Computed values

We ran DFT (r2SCAN) on the lanthanum iron carbide LaFeC$_{2}$ [Amm2] and found that its density is 6.37 g/cm3, its energy above the convex hull of competing phases is 27 meV atom⁻¹, its crystal binding energy relative to isolated atoms is 6.17 eV/atom and its Fermi-level density of states is 0.02 per eV per atom.

We ran r2SCAN+rVV10 on CsMgI3 [P63/mmc] and found that its density is 4.46 g/cm3, its energy above the convex hull of competing phases is -22 meV atom⁻¹ and its crystal binding energy relative to isolated atoms is 2.87 eV/atom.

We ran r2SCAN+rVV10 on BaCaBe4N4 [I422] and found that its density is 3.69 g/cm3, its energy above the convex hull of competing phases is 61 meV atom⁻¹ and its crystal binding energy relative to isolated atoms is 5.11 eV/atom.

When Ta5NiAl2 [I4/mcm] is calculated with DFT (r2SCAN), the density is 12.93 g/cm3, the energy above the convex hull of competing phases is 76 meV atom⁻¹, the crystal binding energy relative to isolated atoms is 6.69 eV/atom and the Fermi-level density of states is 0.66 per eV per atom.

We ran r2SCAN+rVV10 on In$_{2}$TeS [Pmn2$_{1}$] and found that its density is 5.71 g/cm3 and its crystal binding energy relative to isolated atoms is 3.23 eV/atom.

When Na$_{2}$CuIO$_{6}$ [P2$_{1}$/c] is calculated with DFT (r2SCAN), the density is 5.14 g/cm3, the energy above the convex hull of competing phases is 88 meV atom⁻¹ and the crystal binding energy relative to isolated atoms is 3.30 eV/atom.

When the rubidium gadolinium fluoride RbGd$_{2}$F$_{7}$ [P4/mbm] is calculated with DFT (PBE), the density is 5.00 g/cm3, the energy above the convex hull of competing phases is 44 meV atom⁻¹ and the crystal binding energy relative to isolated atoms is 5.41 eV/atom.

We ran DFT (r2SCAN) on intermetallic Mn$_{2}$Co [Pnma] and found that its density is 7.46 g/cm3, its crystal binding energy relative to isolated atoms is 3.82 eV/atom and its Fermi-level density of states is 0.19 per eV per atom.

We ran DFT (PBE) on Heusler ScPt$_{2}$Sn and found that its density is 12.67 g/cm3, its energy above the convex hull of competing phases is 63 meV atom⁻¹, its crystal binding energy relative to isolated atoms is 5.47 eV/atom and its Fermi-level density of states is 0.51 per eV per atom.

When the aluminum chromium sulfide Al$_{2}$Cr$_{2}$S$_{5}$ [R$\bar{3}$m] is calculated with DFT (r2SCAN), the density is 3.00 g/cm3, the energy above the convex hull of competing phases is 33 meV atom⁻¹, the crystal binding energy relative to isolated atoms is 4.28 eV/atom and the Fermi-level density of states is 0.15 per eV per atom.

We ran DFT (r2SCAN) on intermetallic ScFeGa$_{4}$Al [P4/mmm] and found that its density is 5.94 g/cm3, its energy above the convex hull of competing phases is 29 meV atom⁻¹, its crystal binding energy relative to isolated atoms is 3.73 eV/atom and its Fermi-level density of states is 0.26 per eV per atom.

When Hf2NbB4N [P63/mmc] is calculated with DFT (r2SCAN), the density is 10.46 g/cm3, the energy above the convex hull of competing phases is 18 meV atom⁻¹, the crystal binding energy relative to isolated atoms is 7.25 eV/atom and the Fermi-level density of states is 0.11 per eV per atom.

When the strontium iron molybdenum oxide Sr$_{4}$Fe$_{3}$MoO$_{12}$ [C2/m] is calculated with r2SCAN+U, the density is 5.42 g/cm3 and the energy above the convex hull of competing phases is 60 meV atom⁻¹.

When NaGd$_{3}$N$_{2}$F$_{4}$ [C2/m] is calculated with DFT (PBE), the density is 6.69 g/cm3 and the crystal binding energy relative to isolated atoms is 5.43 eV/atom.

When the potassium chromium selenide K$_{2}$CrSe$_{2}$ [Immm] is calculated with DFT (PBE), the density is 3.31 g/cm3, the energy above the convex hull of competing phases is 77 meV atom⁻¹ and the crystal binding energy relative to isolated atoms is 3.04 eV/atom.

We ran DFT (r2SCAN) on Sr3Au8Sn3 [Immm] and found that its density is 10.99 g/cm3, its energy above the convex hull of competing phases is 55 meV atom⁻¹, its crystal binding energy relative to isolated atoms is 3.58 eV/atom and its Fermi-level density of states is 0.44 per eV per atom.

When Y$_{2}$MgSiO$_{6}$ [P2$_{1}$/c] is calculated with DFT (r2SCAN), the density is 5.24 g/cm3, the energy above the convex hull of competing phases is 63 meV atom⁻¹ and the crystal binding energy relative to isolated atoms is 6.62 eV/atom.

We ran r2SCAN+D4 on (C$_{2}$N$_{2}$)(Cl$_{2}$) [Immm] and found that its density is 1.50 g/cm3.

When the rubidium copper bromide RbCuBr$_{4}$ [C2/c] is calculated with r2SCAN+rVV10, the density is 4.20 g/cm3, the energy above the convex hull of competing phases is 53 meV atom⁻¹ and the crystal binding energy relative to isolated atoms is 2.67 eV/atom.

We ran DFT (PBE) on Li$_{2}$MoO$_{4}$ (lithium orthomolybdate) [I$\bar{4}$2d] and found that its density is 3.18 g/cm3, its energy above the convex hull of competing phases is 23 meV atom⁻¹ and its crystal binding energy relative to isolated atoms is 5.33 eV/atom. In experiments on Li2MoO4 (R-3), the density is 3.03 g/cm³ (single crystal).

We ran DFT (r2SCAN) on intermetallic Rh$_{2}$NbIn [Fm$\bar{3}$m] and found that its density is 10.56 g/cm3, its crystal binding energy relative to isolated atoms is 5.37 eV/atom and its Fermi-level density of states is 0.92 per eV per atom.

We ran r2SCAN+rVV10 on AgHg$_{2}$O$_{2}$F [C2/m] and found that its density is 9.12 g/cm3, its energy above the convex hull of competing phases is 112 meV atom⁻¹ and its crystal binding energy relative to isolated atoms is 2.46 eV/atom.

We ran DFT (r2SCAN) on the potassium barium iron oxide KBa$_{2}$FeO$_{3}$ [P4mm] and found that its density is 4.83 g/cm3, its energy above the convex hull of competing phases is 75 meV atom⁻¹, its crystal binding energy relative to isolated atoms is 4.63 eV/atom and its Fermi-level density of states is 0.03 per eV per atom.

We ran DFT (r2SCAN) on intermetallic Hf$_{3}$Os$_{2}$CuBe [I4mm] and found that its density is 14.56 g/cm3, its crystal binding energy relative to isolated atoms is 6.53 eV/atom and its Fermi-level density of states is 0.41 per eV per atom.

We ran DFT (r2SCAN) on cristobalite-type BAsO4 [I-4] and found that its density is 3.62 g/cm3 and its energy above the convex hull of competing phases is -50 meV atom⁻¹. Experimentally, it has a density of 3.64 g/cm³.

When CsAlF4 [P-62m] is calculated with DFT (r2SCAN), the density is 4.07 g/cm3, the energy above the convex hull of competing phases is -15 meV atom⁻¹ and the crystal binding energy relative to isolated atoms is 4.95 eV/atom.

When the titanium oxide Ti$_{8}$O$_{11}$ [C2/m] is calculated with r2SCAN+U, the density is 4.49 g/cm3 and the energy above the convex hull of competing phases is 48 meV atom⁻¹.

When Ni7Sn8 [P2/m] is calculated with DFT (r2SCAN), the density is 8.84 g/cm3, the energy above the convex hull of competing phases is 15 meV atom⁻¹, the crystal binding energy relative to isolated atoms is 4.09 eV/atom and the Fermi-level density of states is 0.36 per eV per atom.

We ran DFT (r2SCAN) on the uranium scandium rhodium boride USc$_{2}$Rh$_{5}$B$_{2}$ [P4/mbm] and found that its density is 9.86 g/cm3, its crystal binding energy relative to isolated atoms is 6.07 eV/atom and its Fermi-level density of states is 0.471 per eV per atom.

When CaGeF$_{6}$ [Fm$\bar{3}$m] is calculated with DFT (r2SCAN), the density is 2.85 g/cm3, the energy above the convex hull of competing phases is 7 meV atom⁻¹ and the crystal binding energy relative to isolated atoms is 4.70 eV/atom.

When NaAgCuF6 [C2/c] is calculated with DFT (r2SCAN), the density is 4.50 g/cm3, the energy above the convex hull of competing phases is 22 meV atom⁻¹ and the crystal binding energy relative to isolated atoms is 3.32 eV/atom.

When Li$_{8}$Sb$_{2}$O$_{8}$(O$_{2}$) [P$\bar{1}$] is calculated with DFT (r2SCAN), the density is 3.98 g/cm3, the energy above the convex hull of competing phases is 57 meV atom⁻¹ and the crystal binding energy relative to isolated atoms is 4.18 eV/atom.